Computed values

| Crystal | Case | Theory | Remark | Result |
|---|---|---|---|---|
| (110) ZnF2 surface | reaction Zn* + 2 F* + 2 CH3OH(g) → Zn vacancy + Zn(OCH3)2(g) + 2 HF(g) at a top Zn atom (originally bonded to 5 F), cell area 1.65 nm² | r2SCAN+rVV10 | this method missed its lab check on which materials etch | overall reaction energy, normalised to the number of atoms removed 4.80 eV |
| B2H6 adsorbed on the (0001) face of β-Si3N4 carrying 6.0 × 10¹⁴ cm⁻² NH2 and 6.0 × 10¹⁴ cm⁻² NH | non-dissociative adsorption, θ = 0.67 nm⁻² | r2SCAN+rVV10 | - | adsorption-induced deformation energy of the surface 0.01 eV; adsorbate distortion energy 0.01 eV; ΔE_int of the deformed adsorbate and slab -0.35 eV; non-local van der Waals contribution to the adsorption energy -0.17 eV |
| elementary step *NiI → *Ni + *I on the Si-terminated (111) surface of NiSi2 | - | rev-vdW-DF2 | this method missed its lab check | E_a from the adsorbed reactant 0.46 eV |
| Ti(C6H6)(NH3)* on N/Ti-terminated TiN(100) | - | rev-vdW-DF2 | this method missed its lab check | formation energy taking Ti(s), CH4(g), NH3(g) and H2(g) as the reference states 5.18 eV |